Simulation summary

copper iron oxide CuFeO$_{3}$ in R$\bar{3}$, #148 by HSE06, harmonic → average vibrational frequency of oxygen atoms with the HSE06 hybrid functional 447 1/cm